Computed values

We ran DFT (LDA) on ordered Ga0.8Al0.2P0.4As0.6 [R3m, No. 160] and found that its formation energy is -0.39 eV atom⁻¹. We ran BLYP on NaTl-type LiCd [Fd-3m, No. 227] (remark: doubtful: it includes the strain energy of another functional's geometry) and found that its formation energy is -0.28 eV atom⁻¹. We ran SevenNet-l3i5+D3(BJ) (machine-learned potential) on ordered W0.5Mo0.5S2 [C2/m, No. 12] and found that its formation energy is -0.99 eV atom⁻¹. When a 2D form of ordered Sn0.5Ge1.5NBr is calculated with SCAN (remark: doubtful: it includes the strain energy of another functional's geometry), the formation energy is -0.07 eV atom⁻¹. When ordered MgCrPBr0.25Cl0.75 [Imm2, No. 44] is calculated with SevenNet-l3i5 (machine-learned potential), the formation energy is -0.45 eV atom⁻¹. When TiTaC2 [R-3m] is calculated with DFT-PBE (remark: doubtful: it includes the strain energy of another functional's geometry), the formation energy is -0.84 eV atom⁻¹. We ran DFT (r2SCAN) on a 2D form of 3R-tungsten disulfide (1L) (remark: doubtful: it includes the strain energy of another functional's geometry) and found that its formation energy is -0.93 eV atom⁻¹. We ran DFT-PBEsol on mercury indium sulfide (HgIn2S4) [Fd-3m, No. 227] and found that its formation energy is -0.52 eV atom⁻¹. When MgSe (Fm-3m) is measured, the formation enthalpy is -272 kJ/mol (NaCl type (B1), 298 K). When rock-salt magnesium selenide is calculated with DFT-PBEsol, the formation energy is -1.27 eV atom⁻¹. Measurements on MgTe (phase not stated) find a formation enthalpy of -209.3 kJ/mol (298.15 K). We ran LAK on magnesium telluride (MgTe) [P63mc, No. 186] (remark: doubtful: it includes the strain energy of another functional's geometry) and found that its formation energy is -0.96 eV atom⁻¹. When Ta2AsP [P-6m2] is calculated with SevenNet-l3i5 (machine-learned potential), the formation energy is -0.73 eV atom⁻¹. When Sr3Zr2NbO9 [P-3m1, No. 164] is calculated with SevenNet-l3i5 (machine-learned potential), the formation energy is -3.02 eV atom⁻¹. When rubidium tetrafluoroaluminate (RbAlF4) [P4/mbm, No. 127] is calculated with rSCAN (remark: doubtful: it includes the strain energy of another functional's geometry), the formation energy is -3.64 eV atom⁻¹. We ran DFT (LDA) on Au2As2P [C2/m, No. 12] (remark: doubtful: it includes the strain energy of another functional's geometry) and found that its formation energy is 0.06 eV atom⁻¹. When Pb4SnSeTe3S [Imm2, No. 44] is calculated with DFT-PBE, the formation energy is -0.41 eV atom⁻¹. We ran DFT-PBEsol on MoCr2Ge6 [C222, No. 21] (remark: doubtful: it includes the strain energy of another functional's geometry) and found that its formation energy is -0.05 eV atom⁻¹.